Simulation summary

cubic BaSrMgTeO6 (F-43m) by r2SCANh → net spin moment 0.00 Bohr magnetons per atom